Within scalar-relativistic r2SCAN, an isolated pair of neutral F and Ru atoms (lowest electronic state found, relative to the separate atoms) (remark: not checked against measurements) is found to have an interaction energy ΔE_int at 0.2 Å of 7508.5 eV, an interaction energy ΔE_int at 0.25 Å of 4665.4 eV, an interaction energy ΔE_int at 0.3 Å of 3034.8 eV, an interaction energy ΔE_int at 0.35 Å of 2066.3 eV, an interaction energy ΔE_int at 0.4 Å of 1465.8 eV and an interaction energy ΔE_int at 0.45 Å of 1070.9 eV. the isolated neutral Al–Se diatomic system (lowest-energy state found, with respect to the isolated atoms) was studied in scalar-relativistic CCSD(T) (remark: not checked against measurements), where its interaction energy ΔE_int at 1.2 Å equals 33.55 eV, its interaction energy ΔE_int at 1.3 Å equals 21.65 eV, its interaction energy ΔE_int at 1.4 Å equals 13.12 eV, its interaction energy ΔE_int at 1.5 Å equals 7.086 eV, its interaction energy ΔE_int at 1.6 Å equals 2.926 eV and its interaction energy ΔE_int at 1.8 Å equals -1.628 eV. Within scalar-relativistic CCSD(T), the isolated neutral Ne–Ne diatomic system (lowest-energy state found, with respect to the isolated atoms) (remark: the same calculation in r2SCAN missed its lab check on noble gases' repulsion below 80 eV) is found to have an interaction energy ΔE_int at 2.4 Å of 0.044 eV and an interaction energy ΔE_int at 2.6 Å of 0.012 eV. Within scalar-relativistic Hartree-Fock, the isolated neutral H–Xe diatomic system (lowest-energy state found, with respect to the isolated atoms) (remark: not checked against measurements) is found to have an interaction energy ΔE_int at 0.05 Å of 10036.6 eV, an interaction energy ΔE_int at 0.07 Å of 6264.0 eV, an interaction energy ΔE_int at 0.1 Å of 3636.2 eV, an interaction energy ΔE_int at 0.125 Å of 2520.8 eV, an interaction energy ΔE_int at 0.15 Å of 1848.2 eV and an interaction energy ΔE_int at 0.2 Å of 1111.0 eV. the isolated neutral Mn–Tc diatomic system (lowest-energy state found, with respect to the isolated atoms) was studied in scalar-relativistic LDA (remark: not checked against measurements), where its interaction energy ΔE_int at 0.6 Å equals 966.7 eV, its interaction energy ΔE_int at 0.7 Å equals 522.1 eV, its interaction energy ΔE_int at 0.8 Å equals 286.9 eV, its interaction energy ΔE_int at 0.9 Å equals 162.6 eV, its interaction energy ΔE_int at 1 Å equals 93.08 eV and its interaction energy ΔE_int at 1.1 Å equals 52.31 eV. the isolated neutral K–Ge diatomic system (lowest-energy state found, with respect to the isolated atoms) was studied in scalar-relativistic PBE0 (remark: not checked against measurements), where its interaction energy ΔE_int at 1.1 Å equals 70.48 eV, its interaction energy ΔE_int at 1.2 Å equals 47.27 eV, its interaction energy ΔE_int at 1.3 Å equals 31.86 eV, its interaction energy ΔE_int at 1.4 Å equals 21.68 eV, its interaction energy ΔE_int at 1.5 Å equals 14.91 eV and its interaction energy ΔE_int at 1.6 Å equals 10.37 eV. Within scalar-relativistic MP2, an isolated pair of neutral Xe and Bi atoms (lowest electronic state found, relative to the separate atoms) (remark: not checked against measurements; lacks spin-orbit coupling, which matters here) is found to have an interaction energy ΔE_int at 2 Å of 11.43 eV, an interaction energy ΔE_int at 2.2 Å of 6.071 eV, an interaction energy ΔE_int at 2.4 Å of 3.439 eV, an interaction energy ΔE_int at 2.6 Å of 2.206 eV, an interaction energy ΔE_int at 2.8 Å of 1.525 eV and an interaction energy ΔE_int at 3 Å of 0.844 eV. the isolated neutral Sc–Te diatomic system (lowest-energy state found, with respect to the isolated atoms) was studied in scalar-relativistic Hartree-Fock (remark: not checked against measurements), where its interaction energy ΔE_int at 0.25 Å equals 11157.3 eV, its interaction energy ΔE_int at 0.3 Å equals 7233.9 eV, its interaction energy ΔE_int at 0.35 Å equals 4880.6 eV, its interaction energy ΔE_int at 0.4 Å equals 3431.5 eV, its interaction energy ΔE_int at 0.45 Å equals 2499.7 eV and its interaction energy ΔE_int at 0.5 Å equals 1870.8 eV.